| Crystal | Space group | System | Method | Remark | Result |
|---|---|---|---|---|---|
| ZrTaCSi | R3m | - | rev-vdW-DF2 | - | DOS near E_F (about ±0.2 eV) 0.644 states/eV per atom; average Fermi velocity 4.040 10⁵ m/s |
| Ta2S5 | I4/mmm | at 3 GPa | LAK | - | DOS near E_F (about ±0.2 eV) 0.384 states/eV per atom |
| CdTiSb2 | P3m1 | - | DFT-PBEsol | doubtful | DOS near E_F (about ±0.2 eV) 0.341 states/eV per atom |
| Li2Ag4ZnPb | R-3m | -3.6% biaxial strain in the (0001) plane | rSCAN | - | DOS near E_F (about ±0.2 eV) 0.279 states/eV per atom |
| TiAs | Fm-3m | at the lattice parameters of ZrAs | WC | - | DOS near E_F (about ±0.2 eV) 0.975 states/eV per atom; average Fermi velocity 3.675 10⁵ m/s |
| CoNi2Cu2 | R-3m | - | DFT-r2SCAN | - | DOS near E_F (about ±0.2 eV) 0.796 states/eV per atom; spin polarization near the Fermi level -64.12 %; largest local magnetic moment (spin contribution) 1.935 μ_B |
| CuZnAsF | P3m1 | pressurized to 6 GPa | DFT-r2SCAN | - | DOS near E_F (about ±0.2 eV) 0.244 states/eV per atom; average Fermi velocity 6.928 10⁵ m/s |
| MoReSe4 | P-6m2 | - | WC | - | DOS near E_F (about ±0.2 eV) 0.550 states/eV per atom |
| WSi2 | Fm-3m | - | DFT-r2SCAN | - | DOS near E_F (about ±0.2 eV) 0.725 states/eV per atom |
| IrPt2PdSi4 | Pm | +2% biaxial strain in the (001) plane, other dimensions held | DFT-PBE | - | DOS near E_F (about ±0.2 eV) 0.261 states/eV per atom; E_strain 14.25 meV/atom; mean in-plane normal stress in the tension-positive convention 7.223 GPa |
| Co2Cu3 | R-3m | -3% (0001) biaxial strain | DFT-PBEsol | - | DOS near E_F (about ±0.2 eV) 0.845 states/eV per atom; spin polarization near the Fermi level -55.93 %; largest local magnetic moment (spin contribution) 1.466 μ_B; mean in-plane normal stress in the tension-positive convention -14.98 GPa |
| ordered Ga2S1.5Te1.5 | C2/m | - | r²SCAN+rVV10 | - | DOS near E_F (about ±0.2 eV) 0.219 states/eV per atom |
| IrPdSi4 | R-3m | pressurized to 2 GPa | DFT-PBE | - | DOS near E_F (about ±0.2 eV) 0.215 states/eV per atom |
| Ba2PbSnO6 | P4/mmm | uniaxial [100] strain of +0.75% | DFT-PBE | doubtful | DOS near E_F (about ±0.2 eV) 0.059 states/eV per atom |
| LiPd2Pb | Fm-3m | - | DFT (LDA) | - | DOS near E_F (about ±0.2 eV) 0.436 states/eV per atom; average Fermi velocity 7.696 10⁵ m/s |
| ordered Hf0.25Ti0.75N | C2/m | - | rev-vdW-DF2 | - | DOS near E_F (about ±0.2 eV) 0.420 states/eV per atom |
| SiC | I-4m2 | +2% (001) biaxial strain, out-of-plane dimension fixed | GFN1-xTB (tight binding) | - | DOS near E_F (about ±0.2 eV) 0.327 states/eV per atom; E_strain 8.780 meV/atom; mean in-plane normal stress in the tension-positive convention 5.792 GPa |
| Ge4C | C2/m | - | DFT-PBEsol | - | DOS near E_F (about ±0.2 eV) 0.073 states/eV per atom |
| Ta2ZnSn | Pmmm | +1.6% (001) biaxial strain, out-of-plane dimension fixed | DFT (LDA) | - | DOS near E_F (about ±0.2 eV) 0.560 states/eV per atom |
| ordered Sn0.625Ge0.375 | P-43m | - | DFT-r2SCAN | - | DOS near E_F (about ±0.2 eV) 0.024 states/eV per atom |
| BaPt5 | P6/mmm | -0.75% (0001) biaxial strain | SCAN | - | DOS near E_F (about ±0.2 eV) 0.512 states/eV per atom |
| Ru3Ge | Pm-3m | at the lattice parameters of Fe3Ge | PBE+rVV10L | - | DOS near E_F (about ±0.2 eV) 1.369 states/eV per atom; average Fermi velocity 3.119 10⁵ m/s |
| ordered TiSi0.25Ge0.75 | Cm | - | DFT-PBEsol | - | DOS near E_F (about ±0.2 eV) 0.837 states/eV per atom |
| Y2AuAlSe5 | P3m1 | - | LAK | - | DOS near E_F (about ±0.2 eV) 0.095 states/eV per atom |